HSE06 predicts that Mn on Hf's site in HfSiO4 (I41/amd) (net spin 4 μB at charge +1 and 3 μB at charge 0) (remark: the spin is unsure; such values missed their lab check) has a lattice relaxation energy in charge state +1, starting from the relaxed structure of charge state 0 of 0.81 eV, a Huang–Rhys factor on the q = +1 potential energy surface, starting from the q = 0 structure of 20, an effective vibrational energy ħΩ of the charge +1 state along the +1/0 configuration coordinate of 30 meV, a lattice relaxation energy in charge state 0, starting from the relaxed structure of charge state +1 of 1.18 eV, a Huang–Rhys factor on the q = 0 potential energy surface, starting from the q = +1 structure of 27 and an effective vibrational energy ħΩ of the charge 0 state along the +1/0 configuration coordinate of 36 meV.